Simulation summary

HSE06@PBE predicts that ordered Mg0.5Zn0.5Al2O4 in F-43m has a theoretical band gap of 6.37 eV.
HSE06@PBE predicts that CdHgZr2P3Cl3 in Cm has a theoretical band gap of 1.11 eV.
r²SCAN predicts that In2GaAl3As6 in C2/m has a theoretical band gap of 0.00 eV.
HSEsol gives rutile tin dioxide in P4_2/mnm a theoretical band gap of 2.67 eV. Experimentally, it has a band gap of 3.6 eV (bulk).
HSE06@PBE predicts that magnesium aluminate spinel in Fd-3m has a theoretical band gap of 7.08 eV.
GGA-PBEsol gives B2 AgCd a theoretical band gap of 0.00 eV. Measurements on it find a band gap of 0 eV (metallic, no gap).
HSE gives the (100) surface of Cs2FI in P4/mbm (13.1 Å thick) a theoretical band gap of 3.27 eV.
HSE predicts that a 2D sheet of WMo2S6 has a theoretical band gap of 2.23 eV.
HSE06@PBE gives the (001) surface of germanium-III (slab thickness 8.9 Å, H-passivated) a theoretical band gap of 1.80 eV.
r2SCAN+D4 gives In3GaN4 in R3m a theoretical band gap of 0.15 eV.
GGA-PBEsol predicts that rock-salt gallium arsenide has a theoretical band gap of 0.00 eV. In experiments on GaAs (phase not stated), the band gap is 1.43 eV (E0 gap).
GGA-PBEsol gives the (100) surface of BaCdPF in P4/nmm (4.3 Å thick) a theoretical band gap of 0.94 eV.
GGA-PBE gives the (11-20) surface of ordered In0.25Ga0.25Al0.5N in P3m1 (6.5 Å thick) a theoretical band gap of 1.39 eV.
GGA-PBEsol gives the (11-20) surface of MgInAlO4 in R3m (8.2 Å thick) a theoretical band gap of 1.90 eV.
GGA-PBE gives SnPb3Ge4Si4 in P1 a theoretical band gap of 0.00 eV.
GGA-PBE predicts that the (0001) surface of InGaO3 in R-3 (14.3 Å thick) has a theoretical band gap of 1.54 eV. When bulk InGaO3 (β-Ga2O3 type, C2/m) is measured, the band gap is 3.3 eV (approximate).
AM05 predicts that ScAuGe in F-43m has a theoretical band gap of 0.30 eV.
GGA-PBEsol predicts that the (11-20) surface of ordered CuIn0.5Al0.5O2 in P-3m1 (6.1 Å thick) has a theoretical band gap of 0.52 eV.
r²SCAN gives a (110)-oriented film of potassium chloride (KCl) (~9 Å thick, outermost K replaced by Cs) a theoretical band gap of 4.68 eV.
PBE0 gives Pb4Zr2TiSnO12 in I4mm a theoretical band gap of 4.13 eV.
HSE03 predicts that the (110) surface of γ-CuI in F-43m (6.3 Å film) has a theoretical band gap of 1.81 eV. As measured, bulk CuI (F-43m) has a band gap of 3.0 eV.
GGA-PBE gives the (11-20) surface of Sc2Al in P6_3/mmc (9.8 Å thick) a theoretical band gap of 0.00 eV.
GGA-PBE predicts that ordered In0.5Ga0.5Te in I222 has a theoretical band gap of 0.18 eV.
DFT-LDA gives a (11-20) film of NiCu (about 7 Å thick ({110} on the underlying cubic axes), with Ag for the outermost Cu) a theoretical band gap of 0.00 eV.